HfO2 (polar orthorhombic Pca2₁) doped with In on 6.25% of the cation sublattice and charge-balanced by vacancies on 1.56% of O sites, uniform switching through the tetragonal structure, (111) film, ε_biax = -2%, one quasirandom Hf30In2O63 cell / r2SCAN+rVV10 (remark: the tetragonal structure is distorted) / average anion displacement relative to the cations 0.560 angstrom / Z* of an anion averaged over its travel -1.96 e